α-cristobalite SiO2(101) with 4.9 NH2 per nm², band of the C-C stretch of CH3 bonded to C (mixed with the N-C stretch of CH2 bonded to C and N; the lower in wavenumber of 2 such; 2 modes per cell) at the reacting site after the step N-H* + Hf(NEtMe)4 → N-Hf(NEtMe)3* + HNEtMe, 1.6 nm² cell
functional: DFT (PBEsol)
remark: not checked against measurements; one of several forms of this termination; the product may have lower forms; rough, from few k-points
infrared intensity (per cell, summed over both in-plane directions): 120 km/mol

W (Pm-3n), A15 structure, in shear on (011) along [100], other stresses relaxed
functional: r2SCAN meta-GGA
volume change (at 21% shear strain): 1.1 %
volume change (at 24.5% shear strain): 1.5 %
volume change (at 25.8% shear strain): 1.6 %
volume change (at 28% shear strain): 1.8 %
volume change (at 31.5% shear strain): 2.3 %

pristine (0001) facet of β-phase Si₃N₄, C atom (bonded to 3 H and C; 2.0 Å above the adsorbate-free surface's top heavy atom; one of 2 alike) of intact adsorbed AlEt3, surface coverage 0.67 nm⁻²
functional: r2SCAN+rVV10
remark: the surface is metastable, as it has a lower form; at best metastable, as a reacted form is lower
shortest bond length C-H: 1.09 Å
longest bond length C-H: 1.13 Å
bond length C-C: 1.53 Å

crystalline BAs (F-43m) containing 3.12 C_As impurities per hundred As sites (1.1×10²¹ cm⁻³), periodically doped with neutral impurities, r2SCAN cell parameters from before doping, excluding SOC
functional: r2SCAN meta-GGA
remark: the same calculation in HSE06 missed its lab check
calculated change in the band gap (undoped host with as many holes in jellium): 0.019 eV
optical effective mass (undoped host with as many holes in jellium): 0.348 m_e
unscreened plasma energy (undoped host with as many holes in jellium): 2.13 eV